Calculated properties

## monoclinic GeSb2Se2Te2 (Cm), Bi_Te (next to 3 Ge and 3 Sb), 1/12 substitution
r2SCAN results
remark: doubtful: it includes the strain energy of another functional's geometry
substitution energy: 0.69 eV